Within r2SCAN+rVV10, an F atom (in F4W; bonded to W; one of 2 alike) of the adsorbed product of the step WF5* → WF4* + F* (earlier: WF6 dissociates at its bond to F) on bare Co(0001) (coverage 1.19 per nm²) (remark: the product may have lower forms) is found to have an internuclear distance of the fluorine-tungsten bond of 1.85 angstrom and a height above the topmost non-hydrogen atom of the adsorbate-free surface of 3.0 angstrom.
An F atom (in F5W; bonded to W; 1.9 Å above the adsorbate-free surface's top heavy atom; one of 2 alike) of the adsorbed product of the step WF6 → WF5* + F* on bare monoclinic-phase HfO2 (-111) substrate (coverage 0.76 × 10¹⁴ cm⁻²) was studied in r2SCAN+rVV10 (remark: the product may have lower forms), where its internuclear distance of the fluorine-tungsten bond equals 1.86 angstrom.